{"compound": "thiospinel MgCr₂S₄", "method": "DFT (r2SCAN)", "isochoric specific heat at 298 K [J/(g K)]": 0.593}
{"compound": "BaCu₂(AsO₄)₂", "space_group": "P2₁/c, monoclinic", "method": "DFT (r2SCAN)", "isochoric specific heat at 298 K [J/(g K)]": 0.450}
{"compound": "CoMoTeO6", "space_group": "P21212", "method": "r2SCAN+U+rVV10", "isochoric specific heat at 298 K [J/(g K)]": 0.451}
{"compound": "LiInW₂O₈", "space_group": "C2/c, monoclinic", "method": "DFT (r2SCAN)", "isochoric specific heat at 298 K [J/(g K)]": 0.357}
{"compound": "β-TeO2", "space_group": "Pbca", "method": "r2SCAN+rVV10", "isochoric specific heat at 298 K [J/(g K)]": 0.369}
{"compound": "CuAuAl₂O₄", "space_group": "P6̄m2, hexagonal", "method": "DFT (r2SCAN)", "isochoric specific heat at 298 K [J/(g K)]": 0.379}
{"compound": "C₆H₆NO₈PrS", "space_group": "P1̄, triclinic", "method": "r2SCAN+rVV10", "isochoric specific heat at 298 K [J/(g K)]": 0.688}
{"compound": "Ca₂Mn₂O₂SeS", "space_group": "Cm, monoclinic", "method": "DFT (r2SCAN)", "isochoric specific heat at 298 K [J/(g K)]": 0.527}
{"compound": "SrS₃", "space_group": "Aea2, orthorhombic", "method": "r2SCAN+rVV10", "isochoric specific heat at 298 K [J/(g K)]": 0.492}
{"compound": "PdS₂O₆F₂", "space_group": "P3̄, trigonal", "method": "r2SCAN+rVV10", "isochoric specific heat at 298 K [J/(g K)]": 0.595}
{"compound": "MgPdPt₂O₆", "space_group": "Cmmm, orthorhombic", "method": "DFT (r2SCAN)", "isochoric specific heat at 298 K [J/(g K)]": 0.290}
{"compound": "dehydrated dioptase (CuSiO₃)", "method": "DFT (r2SCAN)", "isochoric specific heat at 298 K [J/(g K)]": 0.588}
{"compound": "SiTeS", "space_group": "P2₁/c, monoclinic", "method": "r2SCAN+rVV10", "isochoric specific heat at 298 K [J/(g K)]": 0.345}
{"compound": "NiTi₃V₂(PO₄)₆", "space_group": "R3, rhombohedral", "method": "r2SCAN+U", "isochoric specific heat at 298 K [J/(g K)]": 0.667}
{"compound": "CdSnAsP", "space_group": "I212121", "method": "r2SCAN+rVV10", "isochoric specific heat at 298 K [J/(g K)]": 0.275}
{"compound": "Sr₃Fe₂O₅Cl₂", "space_group": "I4/mmm, tetragonal", "method": "r2SCAN+U", "isochoric specific heat at 298 K [J/(g K)]": 0.488}